Calculated properties

Formula & Space group & Method & Result \\
\hline
Ba$_{2}$Mg$_{3}$Ga$_{2}$ & C2/m, No. 12 & r²SCAN & states at the Fermi level per eV per atom of its element (Ba 5d) 0.65; states at the Fermi level per eV per atom of its element (Ga 4s) 0.017; states at the Fermi level per eV per atom of its element (Ga 4p) 0.55 \\
Ni2Nb9S6 & P-62m & r²SCAN & states at the Fermi level per eV per atom of its element (Ni 3d) 0.65; states at the Fermi level per eV per atom of its element (Nb 4d) 0.51; states at the Fermi level per eV per atom of its element (S 3p) 0.061 \\
Sr2MgAu3Ge4 & P-4m2 & r²SCAN & states at the Fermi level per eV per atom of its element (Sr 4d) 0.24; states at the Fermi level per eV per atom of its element (Au 5d) 0.12; states at the Fermi level per eV per atom of its element (Ge 4s) 0.051; states at the Fermi level per eV per atom of its element (Ge 4p) 0.49 \\
BaPt$_{3}$Ga$_{2}$ & P6/mmm, No. 191 & r²SCAN & states at the Fermi level per eV per atom of its element (Ba 5d) 0.30; states at the Fermi level per eV per atom of its element (Pt 5d) 0.15; states at the Fermi level per eV per atom of its element (Ga 4s) 0.053; states at the Fermi level per eV per atom of its element (Ga 4p) 0.24 \\
La$_{4}$AgC & C2/c, No. 15 & r²SCAN & states at the Fermi level per eV per atom of its element (La 5d) 1.21; states at the Fermi level per eV per atom of its element (La 4f) 0.10; states at the Fermi level per eV per atom of its element (Ag 4d) 0.070; states at the Fermi level per eV per atom of its element (C 2p) 0.22 \\
ScTiRh$_{4}$Al$_{2}$ & P4/mmm, No. 123 & r²SCAN & states at the Fermi level per eV per atom of its element (Sc 3d) 0.26; states at the Fermi level per eV per atom of its element (Ti 3d) 0.73; states at the Fermi level per eV per atom of its element (Rh 4d) 0.50; states at the Fermi level per eV per atom of its element (Al 3p) 0.28 \\
ZrMn$_{5}$P$_{3}$ & P2$_{1}$/m, No. 11 & r²SCAN & states at the Fermi level per eV per atom of its element (Zr 4d) 0.56; states at the Fermi level per eV per atom of its element (Mn 3d) 0.57; states at the Fermi level per eV per atom of its element (P 3p) 0.11 \\
YCu$_{2}$Zn & Pnma, No. 62 & r²SCAN & states at the Fermi level per eV per atom of its element (Y 4d) 0.88; states at the Fermi level per eV per atom of its element (Cu 3d) 0.089; states at the Fermi level per eV per atom of its element (Zn 3d) 0.009 \\
La3Cu4 & Cmcm & r²SCAN & states at the Fermi level per eV per atom of its element (La 5d) 1.19; states at the Fermi level per eV per atom of its element (La 4f) 0.14; states at the Fermi level per eV per atom of its element (Cu 3d) 0.10 \\
TiIr$_{4}$Al$_{3}$ & I4/mmm, No. 139 & r²SCAN & states at the Fermi level per eV per atom of its element (Ti 3d) 0.44; states at the Fermi level per eV per atom of its element (Ir 5d) 0.32; states at the Fermi level per eV per atom of its element (Al 3p) 0.11 \\
Sc$_{4}$RhAl & F-43m, No. 216 & r²SCAN & states at the Fermi level per eV per atom of its element (Sc 3d) 0.86; states at the Fermi level per eV per atom of its element (Rh 4d) 0.16; states at the Fermi level per eV per atom of its element (Al 3p) 0.21 \\
SrPdZn & Pnma & r²SCAN & states at the Fermi level per eV per atom of its element (Sr 4d) 0.44; states at the Fermi level per eV per atom of its element (Pd 4d) 0.12; states at the Fermi level per eV per atom of its element (Zn 3d) 0.005 \\